Computed values

PBE0-D3(BJ) run on gaseous ScCp2(NH2) finished: shortest Sc-C distance, centre to ligand = 2.470 Å, longest center-to-ligand Sc-C distance = 2.485 Å, d_Sc-N (central atom-ligand bond) = 2.002 Å, central Sc atomic charge from intrinsic atomic orbitals = 1.30 e, net Bader charge on the Sc center = 1.86 e
ωB97X-D3(BJ) run on gaseous ScCp, name: (cyclopentadienyl)scandium finished: minimum center–ligand bond length r(Sc–C) = 2.401 Å, max. central atom-ligand distance d(Sc-C) = 2.482 Å